ZnPtTi (Cmcm) by DFT (PBEsol) (remark: without LO-TO splitting) → ω_max(Γ) 265 1/cm